Simulation summary

CaF2-type NiSi2, calculated at 600 K by r2SCAN (remark: metallic, and in good metals electrons carry most of the heat; by r2SCAN, their part is 63 W/(m K) at 300 K; the lattice part leaves out scattering by electrons, so may be too high) => lattice component of thermal conductivity (κ_l) 16 W/m-K, monoisotopic lattice thermal conductivity 17 W/m-K, lattice thermal conductivity at a grain size of 100 nm 14 W/m-K, phonon thermal diffusivity D_ph 5.4 mm²/s, C_V per unit volume 3.05 MJ/(m³ K), heat-capacity-weighted anharmonic phonon linewidth as a percentage of frequency 1.2